We ran PBE on tetragonal AlCd$_2$ in I4/mmm, #139 (in the AlAu$_2$ lattice) and found that its lowest zone-center optical phonon frequency (negative if imaginary) is 138.0 cm-1. We ran B3LYP on orthorhombic Ga$_3$PAsSb in Imm2, #44 (in the In$_3$PAsSb lattice) (remark: doubtful: the run may have ended in a false, metastable or unconverged electronic or spin state) and found that its calculated bandgap is 0.3 eV. When trigonal Nb$_2$S$_2$SeTe in P3m1, #156 (8% unlike-species pairs, P3m1 ordering) is calculated with optB86b-vdW (remark: doubtful: it includes the strain energy of another functional's geometry), the E − E(P3m1 order, 23% unlike pairs) is -14.89 meV atom⁻¹. When tetragonal Pb$_2$TiSnO$_6$ in P4/mmm, #123 (P = 15 GPa) is calculated with PBEsol (remark: doubtful), the electron band mass is 0.66 m_0. We ran PBE+D3 on trigonal SnGeSi$_2$O$_8$ in P3, #143 and found that its electron band mass is 0.63 m_0. We ran PBEsol on hexagonal YbC$_6$ in P6$_3$/mmc, #194 and found that its volume per atom is 10 Å³/atom. We ran r2SCAN on rhombohedral Ga$_5$PAs$_4$ in R3m, #160 and found that its direction-averaged hole mass m$_h$ (harmonic mean) is 0.144 m_0. When trigonal SnSi$_7$C$_8$ in P3m1, #156 is calculated with PBEsol, the calculated bandgap is 0.8 eV. When CoPt4Ni3Si8 in Pm is calculated with TPSS (remark: doubtful: it includes the strain energy of another functional's geometry), the E$_f$ is -0.6 eV/atom. When orthorhombic NiSO$_4$ in Cmcm, #63 is calculated with rSCAN, the largest local spin magnetic moment μ$_{spin}$ is 1.672 Bohr magnetons. When it is measured, the ordered moment is 2.1 μB (orthorhombic, for Ni, 4.2 K). We ran PBE0@PBE on rhombohedral LiAgCl$_2$ in R$\bar{3}$m, #166 and found that its calculated bandgap is 4.8 eV. We ran PBEsol on Pb4Cd4S7Se in Cm (-1.2% uniaxial strain along [001]) and found that its total energy per atom referenced to zero strain is 0.359 meV atom⁻¹ and its σ (uniaxial, tension positive) is -0.289 GPa.